1. HfTiO4(100) slab [Pmn2_1], 5.8 Å slab: vdW-DF-cx VBM depth below vacuum 7.68 eV
2. CaScPt4 [F-43m], neutral Sc_{Pt}, relative to the pure elements, supercell of 24 atoms: MACE-MPA-0 (machine-learned potential) defect formation energy -0.15 eV
3. Li2Au3Sn [C2/m]: GGA-PBE ΔEf -0.42 eV atom⁻¹
4. In2GaP3 [Imm2], (010) surface, 6.1 Å film: WC VBM depth below vacuum 5.05 eV
5. LaFeSi(100) slab [P4/nmm], 16.2 Å slab: revPBE (remark: doubtful) N(E) within ~0.2 eV of EF 1.124 states/eV per atom
6. VPtSi(110) slab [F-43m], 10.2 Å slab: DFT-LDA vacuum work function 4.88 eV
7. Mn2P [P-62m], Se_{P} (site 1 of 2), doped with 16.7% selenium: r2SCAN+rVV10 N(E) within ~0.4 eV of EF 0.603 states/eV per atom, spin polarization around the Fermi energy -46.09 %, total spin moment ms of the cell 30.35 μ_B, largest local magnetic moment (spin contribution) 3.165 μ_B
8. MgZnO2 [P3m1]: GGA-PBEsol theoretical maximum bandgap in the neighbourhood of the Fermi energy 1.555 eV, theoretical HOMO-LUMO gap 1.555 eV; vs measured: Mg0.5Zn0.5O (alloy): band gap = 4.5 eV (film)
9. IrNiSi2(010) slab [Pmc2_1], 6.0 Å slab: DFT-LDA N(E) within ~0.2 eV of EF 0.612 states/eV per atom
10. Ni2B [I4/mcm]: vdW-DF-cx N(E) within ~0.2 eV of EF 0.612 states/eV per atom
11. Al2CS [Cm], neutral V_{Al} (4-fold site), biaxial ε∥ = -1.6%, (11-20) plane in the ordered lattice's basis, cell size 32 atoms: GGA-PBEsol (remark: doubtful: the moment doesn't fit the electron count, so bands are partly filled on this k-mesh) total spin moment ms of the cell 1.215 μ_B, largest local magnetic moment (spin contribution) 0.534 μ_B
12. dhcp Co(0001) slab [P6_3/mmc], 13.9 Å slab: rSCAN N(E) within ~0.2 eV of EF 0.711 states/eV per atom, spin polarization around the Fermi energy -64.27 %, largest local magnetic moment (spin contribution) 1.945 μ_B